the bands' velocities (r2SCAN, with PBEsol's spin-orbit correction) run on L12 TaIr3, spin-orbit: if heavy finished: ħω_p (r2SCAN, incl. any SOC correction) = 5.07 eV
the bands' velocities (r2SCAN, with PBEsol's spin-orbit correction) run on tetragonal Ta2GeSi3 in No. 99, spin-orbit: if heavy finished: ħω_p (r2SCAN, incl. any SOC correction) = 5.59 eV
the bands' velocities (r2SCAN, with PBEsol's spin-orbit correction) run on Lu2SbTe in R-3m, spin-orbit: if heavy finished: ħω_p (r2SCAN, incl. any SOC correction) = 4.66 eV
the bands' velocities (r2SCAN, with PBEsol's spin-orbit correction) run on cubic Sc8Sb7Te in No. 225, spin-orbit: if heavy finished: ħω_p (r2SCAN, incl. any SOC correction) = 2.88 eV
the bands' velocities (r2SCAN, with PBEsol's spin-orbit correction) run on hexagonal ThAl2 in No. 191, spin-orbit: if heavy finished: ħω_p (r2SCAN, incl. any SOC correction) = 1.80 eV
the bands' velocities (r2SCAN, with PBEsol's spin-orbit correction) run on TaMo3 in P4/mmm, spin-orbit: if heavy finished: ħω_p (r2SCAN, incl. any SOC correction) = 7.24 eV
the bands' velocities (r2SCAN, with PBEsol's spin-orbit correction) run on rhombohedral W2Mo2P3Te2 in No. 160, spin-orbit: if heavy finished: ħω_p (r2SCAN, incl. any SOC correction) = 2.95 eV
the bands' velocities (r2SCAN, with PBEsol's spin-orbit correction) run on tetragonal Pt5AlTe2 in No. 139, spin-orbit: if heavy finished: ħω_p (r2SCAN, incl. any SOC correction) = 2.46 eV
the bands' velocities (r2SCAN, with PBEsol's spin-orbit correction) run on tetragonal TaGeSi in No. 107, spin-orbit: if heavy finished: ħω_p (r2SCAN, incl. any SOC correction) = 5.75 eV
the bands' velocities (r2SCAN, with PBEsol's spin-orbit correction) run on hexagonal BaPt3Zn2 in No. 191, spin-orbit: if heavy finished: ħω_p (r2SCAN, incl. any SOC correction) = 4.84 eV
the bands' velocities (r2SCAN, with PBEsol's spin-orbit correction) run on TiWSi4 in P4/mmm, spin-orbit: if heavy finished: ħω_p (r2SCAN, incl. any SOC correction) = 4.58 eV
the bands' velocities (r2SCAN, with PBEsol's spin-orbit correction) run on tetragonal ScTaCN in No. 123, spin-orbit: if heavy finished: ħω_p (r2SCAN, incl. any SOC correction) = 6.22 eV
the bands' velocities (r2SCAN, with PBEsol's spin-orbit correction) run on orthorhombic CaRhIr in No. 63, spin-orbit: if heavy finished: ħω_p (r2SCAN, incl. any SOC correction) = 3.82 eV
the bands' velocities (r2SCAN, with PBEsol's spin-orbit correction) run on ThIrPd2 in P4/mmm, spin-orbit: if heavy finished: ħω_p (r2SCAN, incl. any SOC correction) = 4.09 eV
the bands' velocities (r2SCAN, with PBEsol's spin-orbit correction) run on rhombohedral Pd2TeSe2 in No. 166, spin-orbit: if heavy finished: ħω_p (r2SCAN, incl. any SOC correction) = 3.73 eV
the bands' velocities (r2SCAN, with PBEsol's spin-orbit correction) run on CsCl-type IrAl, spin-orbit: if heavy finished: ħω_p (r2SCAN, incl. any SOC correction) = 3.97 eV
the bands' velocities (r2SCAN, with PBEsol's spin-orbit correction) run on rhombohedral HfTi3OsIr3Sb4 in No. 160, spin-orbit: if heavy finished: ħω_p (r2SCAN, incl. any SOC correction) = 2.02 eV
the bands' velocities (r2SCAN, with PBEsol's spin-orbit correction) run on orthorhombic Ta2Mo4C3N3 in No. 38 finished: ħω_p (r2SCAN, incl. any SOC correction) = 2.82 eV
the bands' velocities (r2SCAN, with PBEsol's spin-orbit correction) run on rhombohedral Sc2AsTe in No. 166, spin-orbit: if heavy finished: ħω_p (r2SCAN, incl. any SOC correction) = 3.26 eV
the bands' velocities (r2SCAN, with PBEsol's spin-orbit correction) run on β-thorium disilicide, spin-orbit: if heavy finished: ħω_p (r2SCAN, incl. any SOC correction) = 5.40 eV
the bands' velocities (r2SCAN, with PBEsol's spin-orbit correction) run on PdPtBe4 in F-43m, spin-orbit: if heavy finished: ħω_p (r2SCAN, incl. any SOC correction) = 6.90 eV
the bands' velocities (r2SCAN, with PBEsol's spin-orbit correction) run on cubic RhIrP in No. 216, spin-orbit: if heavy finished: ħω_p (r2SCAN, incl. any SOC correction) = 7.13 eV
the bands' velocities (r2SCAN, with PBEsol's spin-orbit correction) run on trigonal Li2Y2MgHfZr3N8 in No. 156, spin-orbit: if heavy finished: ħω_p (r2SCAN, incl. any SOC correction) = 3.62 eV
the bands' velocities (r2SCAN, with PBEsol's spin-orbit correction) run on CuSbSe in Pmn21 finished: ħω_p (r2SCAN, incl. any SOC correction) = 3.85 eV